## a-InGaZnO4 at a low density of 5.53 g/cm³, O atom (bonded to 3 In; 3.28 Å from the defect) at an O vacancy (charge +2; the missing O was bonded to 3 In and 1 Ga; nearest metals In at 1.7 Å, Ga at 2.5 Å, In at 2.5 Å, In at 2.6 Å and Zn at 3.0 Å)
HSE06 on r2SCAN geometries results
remark: such values missed their lab check; a learned potential made the glass; includes a lasting rearrangement of the glass; the sign means little, as η is near 1
¹⁷O quadrupolar coupling constant C_Q: 5.21 MHz